Simulation summary

## alpha-Al2O3 (R-3c), iron interstitial, charge +3, spin 1/2, about Ci symmetry, nucleus: Al with 6 O at 1.80 to 2.10 Å, 2.85 Å from the atom with the most spin, mean of 2 alike, the higher in isotropic coupling's size of 2 such
HSE06 results
remark: the isotropic part lacks core polarization
principal ²⁷Al hyperfine value (smallest in size): 5.55 MHz
principal ²⁷Al hyperfine value (middle in size): 5.66 MHz
principal ²⁷Al hyperfine value (largest in size): 9.27 MHz